Computed values

Crystal & Space group & Case & Functional & Remark & Surface energy [J/m2] \\
\hline
(100)-oriented monoclinic NbPd surface & C2/m & 4.5 Å thick film & HSE & doubtful: it includes the strain energy of another functional's geometry & 1.83 \\
(100)-oriented orthorhombic Mn$_2$Pt$_5$Zn surface & Pbam & 8.1 Å thick film & HSE & doubtful: it includes the strain energy of another functional's geometry & 2.03 \\
(001)-oriented orthorhombic Ag$_4$Cu surface & Cmcm & 4.0 Å thick film & r²SCAN & - & 1.08 \\
(001)-oriented B19 MoRh surface & - & 4.8 Å thick film & HSE & doubtful: it includes the strain energy of another functional's geometry & 2.49 \\
Zr2NbCN2 & I4/mmm & (110) surface, 9.0 Å film & HSE & doubtful: it includes the strain energy of another functional's geometry & 1.59 \\
(11-20)-oriented trigonal Hg$_2$ZnSe$_3$ surface & P3m1 & 8.4 Å thick film & PBEsol+D3(BJ) & doubtful: it includes the strain energy of another functional's geometry & 0.49 \\
MgZr2Pt & P4mm & (110) surface, 4.7 Å film & r²SCAN+SOC & doubtful: it includes the strain energy of another functional's geometry & 1.46 \\
Pt2GeSn & Pmmn & (100) surface, 11.9 Å film & BLYP & doubtful: it includes the strain energy of another functional's geometry & 0.51 \\
(110)-oriented tetragonal MgScNi surface & P4/mmm & 9.0 Å thick film & PET-OMat-S (machine-learned potential) & - & 1.06 \\
(11-20)-oriented hexagonal HfAuAl surface & P6$_3$/mmc & 4.4 Å thick film & PET-OMat-S (machine-learned potential) & - & 1.40 \\
SrPt2GaAl & I-4m2 & (100) surface, 8.4 Å film & HSE & doubtful: it includes the strain energy of another functional's geometry & 1.07 \\
(110)-oriented tetragonal Cu$_4$Zn$_4$Al surface & I4/mmm & 11.0 Å thick film & PBEsol+D3(BJ) & doubtful: it includes the strain energy of another functional's geometry & 2.28 \\
TiMo2 & P-3m1 & (0001) surface, 8.3 Å film & LDA & doubtful: it includes the strain energy of another functional's geometry & 3.60 \\
CaPtSn & P-62m & (10-10) surface, 6.4 Å film & r²SCAN+SOC & doubtful: it includes the strain energy of another functional's geometry & 0.98 \\
(110)-oriented monoclinic Y$_8$IrZn$_2$ surface & C2/m & 14.5 Å thick film & HSE & doubtful: it includes the strain energy of another functional's geometry & 1.03 \\
(110)-oriented cubic BaSrPdAg surface & F-43m & 10.8 Å thick film & LDA & doubtful: it includes the strain energy of another functional's geometry & 0.55 \\
(110)-oriented tetragonal AuCu surface & I4$_1$/amd & 12.0 Å thick film & r²SCAN+D3(BJ)-ATM & - & 1.55 \\
Sr2Si & Pnma & (110) surface, 4.3 Å film & PET-OMAD-S (machine-learned potential) & - & 0.46 \\
(100)-oriented tetragonal NbAuAl surface & I4mm & 8.9 Å thick film & WC & doubtful: it includes the strain energy of another functional's geometry & 1.97 \\
(001)-oriented orthorhombic ordered Mg$_{0.5}$Zn$_{0.5}$Te surface & Pnma & 11.5 Å thick film & r²SCAN+D4+SOC & doubtful: it includes the strain energy of another functional's geometry & 0.38 \\
(11-20)-oriented hexagonal Au$_2$Sb surface & P6$_3$/mmc & 4.2 Å thick film & GGA-PBEsol & - & 0.61 \\
(001)-oriented orthorhombic Zr$_3$Sn surface & Cmcm & 7.7 Å thick film & PET-OMat-S (machine-learned potential) & - & 1.32 \\
(001)-oriented monoclinic MoInO$_4$ surface & P2$_1$/c & 7.3 Å thick film & r²SCAN & doubtful: it includes the strain energy of another functional's geometry & 0.55 \\
(100)-oriented orthorhombic CuHgSI surface & Pna2$_1$ & 10.6 Å thick film & HSE & - & 0.10 \\